Calculated properties

crystal  case  method  remark  result
amorphous In-Ga-Zn oxide (In:Ga:Zn = 1:4:1)  102 O atoms, defect-free, quenched sample 5  r2SCAN  such values missed their lab check; a learned potential made the glass  overall mean magnitude of the ¹⁷O NMR quadrupolar coupling C_Q 4.68 MHz; ¹⁷O QCC C_Q (mean magnitude over the 78 oxygen atoms coordinated to 3 metal centers) 5.20 MHz; ¹⁷O QCC C_Q (mean magnitude over the 24 oxygen atoms coordinated to 4 metal centers) 3.00 MHz
non-crystalline Ga-Zn oxide of metal composition Ga:Zn = 1:2  84 O atoms, pristine structure from quench run 7  r2SCAN  such values missed their lab check; a learned potential made the glass  overall mean magnitude of the ¹⁷O NMR quadrupolar coupling C_Q 3.87 MHz; ¹⁷O QCC C_Q (mean magnitude over the 48 oxygen atoms coordinated to 3 metal centers) 4.64 MHz; ¹⁷O QCC C_Q (mean magnitude over the 36 oxygen atoms coordinated to 4 metal centers) 2.84 MHz
non-crystalline In-Zn oxide of metal composition In:Zn = 1:2  84 O atoms, pristine structure from quench run 4  r2SCAN  such values missed their lab check; a learned potential made the glass  overall mean magnitude of the ¹⁷O NMR quadrupolar coupling C_Q 2.64 MHz; ¹⁷O QCC C_Q (mean magnitude over the 12 oxygen atoms coordinated to 3 metal centers) 3.90 MHz; ¹⁷O QCC C_Q (mean magnitude over the 68 oxygen atoms coordinated to 4 metal centers) 2.41 MHz; ¹⁷O QCC C_Q (mean magnitude over the 4 oxygen atoms coordinated to 5 metal centers) 2.64 MHz
non-crystalline In-Ga oxide of metal composition In:Ga = 2:1  108 O atoms, pristine structure from quench run 8  HSE06 on r²SCAN geometries  such values missed their lab check; a learned potential made the glass  overall mean magnitude of the ¹⁷O NMR quadrupolar coupling C_Q 3.55 MHz; ¹⁷O QCC C_Q (mean magnitude over the 43 oxygen atoms coordinated to 3 metal centers) 4.88 MHz; ¹⁷O QCC C_Q (mean magnitude over the 64 oxygen atoms coordinated to 4 metal centers) 2.69 MHz
non-crystalline Ga-Zn oxide of metal composition Ga:Zn = 1:1  90 O atoms, pristine structure from quench run 8  r2SCAN  such values missed their lab check; a learned potential made the glass  overall mean magnitude of the ¹⁷O NMR quadrupolar coupling C_Q 4.20 MHz; ¹⁷O QCC C_Q (mean magnitude over the 53 oxygen atoms coordinated to 3 metal centers) 4.98 MHz; ¹⁷O QCC C_Q (mean magnitude over the 35 oxygen atoms coordinated to 4 metal centers) 2.93 MHz
amorphous In-Ga-Zn oxide (In:Ga:Zn = 2:1:3)  defect-free  r²SCAN with semicore states  such values missed their lab check; a learned potential made the glass  site- and sample-averaged magnitude of the quadrupolar coupling C_Q for ¹⁷O (7 quenched samples) 3.11 MHz; site-averaged absolute NQCC (C_Q) of O-17, minimum among 7 quenched structures 2.89 MHz; mean absolute C_Q(¹⁷O), max. of 7 quenched samples 3.20 MHz; 1σ quench-to-quench scatter of the mean absolute C_Q of ¹⁷O (7 quenched samples) 0.11 MHz; mean magnitude of the ⁶⁷Zn nuclear quadrupole coupling constant C_Q, averaged over 7 quenched samples 22.1 MHz; mean size of the quadrupole coupling C_Q of ⁶⁷Zn, lowest of 7 quenched samples 19.6 MHz
non-crystalline Ga-Zn oxide of metal composition Ga:Zn = 2:1  96 O atoms, pristine structure from quench run 4  HSE06 on r²SCAN geometries  such values missed their lab check; a learned potential made the glass  overall mean magnitude of the ¹⁷O NMR quadrupolar coupling C_Q 4.90 MHz; ¹⁷O QCC C_Q (mean magnitude over the 4 oxygen atoms coordinated to 2 metal centers) 5.06 MHz; ¹⁷O QCC C_Q (mean magnitude over the 80 oxygen atoms coordinated to 3 metal centers) 5.27 MHz; ¹⁷O QCC C_Q (mean magnitude over the 12 oxygen atoms coordinated to 4 metal centers) 2.37 MHz